Computed values

With r²SCAN+rVV10, we obtain for a 5-layer stack of MoS2 in AbA CaC AbA BcB CaC stacking (sites lettered from the bottom, anions in capitals) (remark: not checked against measurements) a conduction band minimum relative to the vacuum above (at K) of -4.555 eV, a share of the conduction band minimum on layer 1 from the bottom of 0.00 %, a share of the conduction band minimum on layer 2 from the bottom of 100 %, a share of the conduction band minimum on layer 3 from the bottom of 0.00 %, a share of the conduction band minimum on layer 4 from the bottom of 0.00 % and a share of the conduction band minimum on layer 5 from the bottom of 0.00 %.

With HSE06 on r²SCAN+rVV10 geometries, we obtain for a 5-layer stack of WSe2 in AbA BaB CbC BaB AbA stacking (sites lettered from the bottom, anions in capitals) (remark: not checked against measurements) a conduction band minimum relative to the vacuum above (at 0.53 of the way from Γ to K) of -3.623 eV, a share of the conduction band minimum on layer 1 from the bottom of 9 %, a share of the conduction band minimum on layer 2 from the bottom of 23 %, a share of the conduction band minimum on layer 3 from the bottom of 35 %, a share of the conduction band minimum on layer 4 from the bottom of 23 % and a share of the conduction band minimum on layer 5 from the bottom of 9 %.